We ran HSE06 on Pt3Ni4Cu (I4/mmm) (remark: doubtful: it includes the strain energy of another functional's geometry) and found that its formation energy is -0.2 eV/atom.
When ordered NbTe0.25S1.75 (P3m1) (+2.25% shear strain between [11-20] and [0001]) is calculated with r2SCAN+D3(BJ), the density of states within about 0.4 eV of the Fermi level is 0.520 states/eV per atom, the energy relative to the unstrained cell is 0.467 meV/atom and the shear stress is 0.331 GPa.
We ran PBEsol on Zr4Fe2Pt2SbAs3 (C2) (-4.5% biaxial strain in the (100) plane) and found that its hole mass (harmonic mean over directions) is 1.562 m_e, its energy relative to the unstrained cell is 65.32 meV/atom and its mean in-plane stress, positive in tension is -13.22 GPa.
When NiCu4Al2 (R-3m) is calculated with HSEsol, the density of states within about 0.2 eV of the Fermi level is 0.244 states/eV per atom.
We ran PBEsol on MnPb4 (Fmmm) (-2% biaxial strain in the (001) plane) (remark: not the ground state) and found that its largest spin moment on one atom is 3.289 μB, its energy relative to the unstrained cell is 8.347 meV/atom and its mean in-plane stress, positive in tension is -2.297 GPa.
When Cs3MoO3H3 (R3) is calculated with r2SCAN0, the computed band gap is 5.1 eV.
We ran r2SCAN on WNi7 (Fm-3m) (+2.4% uniaxial strain along [111], other dimensions held) and found that its density of states within about 0.2 eV of the Fermi level is 0.863 states/eV per atom and its spin polarisation near the Fermi level is -43.29 %.
When SiCl4 (I-43m) (at 1.5 GPa) is calculated with rVV10, the electron effective mass is 0.73 m_e.
We ran r2SCAN on Ba2MnB2O6 (C2/m) (spins alternating (010) planes) and found that its largest spin moment on one atom is 4.552 μB and its energy relative to the ferromagnetic start is -5.09 meV per Mn atom.
When Si3GeC4 (Cm) (Cm order with 42% unlike pairs) is calculated with PBEsol, the volume is 11 Å³/atom.
We ran PET-OMat-S (machine-learned potential) on CoAgBi6 (R-3) and found that its volume is 28 Å³/atom.
We ran SevenNet-0 (machine-learned potential) on InRuO3 (Pnma) and found that its formation energy is -1.1 eV/atom.
We ran r2SCAN+rVV10 on Ti2ZrMoSe8 (C2/m) (-1.5% biaxial strain in the (100) plane) and found that its longest distance from Se to its first shell of neighbours is 2.649 Å and its strain normal to the (100) plane is 0.968 %.
We ran rVV10 on Si2H2Cl4 (P21/c) (+1.5% uniaxial strain along [001], other dimensions held) and found that its energy relative to the unstrained cell is 0.195 meV/atom and its uniaxial stress, positive in tension is 0.183 GPa.
We ran PBEsol on Nb2Si5C4Ge3 (R3m) (at 1 GPa) and found that its density of states within about 0.4 eV of the Fermi level is 0.422 states/eV per atom.
When MgNbRh2 (Fm-3m) is calculated with TPSS, the density of states within about 0.2 eV of the Fermi level is 0.817 states/eV per atom and the mean Fermi velocity is 2.752 10⁵ m/s.